Calculated properties

Mg2TaN3 (C2/c), P substituting for N (next to 3 Mg and 2 Ta), 1 in 24
functional: DD-PBE0
theoretical largest energy gap near the Fermi level: 2.486 eV
theoretical occupied-unoccupied gap: 2.486 eV

chalcopyrite AgAlS2 (I-42d), Na substituting for Al, 6.25% Na
functional: HSE06
remark: doubtful: the k-mesh, or the interpolation on it, may be too coarse
theoretical largest energy gap near the Fermi level: 2.792 eV
lab value: undoped AgAlS2 (chalcopyrite, I-42d): band gap = 3.13 eV

ZrSe3 (P21/m, monoclinic)
functional: HSE06+D3(BJ)
theoretical largest energy gap near the Fermi level: 0.661 eV
theoretical occupied-unoccupied gap: 0.661 eV
lab value: optical gap = 1.25 eV (ZrSe3 type)

LaBSiO5 stillwellite (P31, trigonal)
functional: HSE06
theoretical largest energy gap near the Fermi level: 7.092 eV
theoretical occupied-unoccupied gap: 7.092 eV

high-pressure clinoenstatite (MgSiO3) (C2/c, monoclinic), lead dopant on a silicon site, 25% Pb
functional: B3LYP
theoretical largest energy gap near the Fermi level: 3.997 eV
theoretical occupied-unoccupied gap: 3.997 eV
lab value: undoped MgSiO3 (enstatite, Pbca): band gap = 8.8 eV (300 K, normal-incidence specular reflectance)

CaF2 (Fm-3m, cubic), niobium dopant on a calcium site, 1 in 8
functional: HSE06
theoretical largest energy gap near the Fermi level: 6.652 eV
theoretical occupied-unoccupied gap: 1.260 eV
net spin magnetic moment per cell: 1 μ_B
largest single-site spin moment (m_max): 0.789 μ_B
lab value: undoped CaF2 (Fm-3m): band gap = 12.0 eV (approximate value)

Pb6S2Se3Te (P-1, triclinic), neutral sulfur vacancy, 36-atom cell
functional: LDA
theoretical largest energy gap near the Fermi level: 0.208 eV
theoretical occupied-unoccupied gap: 0.208 eV

ordered Na0.5Li0.5BaH3 (P4/mmm, tetragonal)
functional: HSE06
theoretical largest energy gap near the Fermi level: 3.124 eV
theoretical occupied-unoccupied gap: 3.124 eV